Computed values

HISS gives the S_O defect in m-HfO2 (on the O site with 3 Hf neighbours at a mean 2.08 Å, net spin 0 μB at charge +6 and 1 μB at charge +5, in a metastable form at charge +6) (remark: it has rearranged away from the named sites; the same atoms are lower as another defect; one charge is never the lowest (negative U); an unsure charge correction; the host also self-traps holes; such values missed their lab check) a vertical hole photoionization energy of the defect in charge state +6 of 4.51 eV.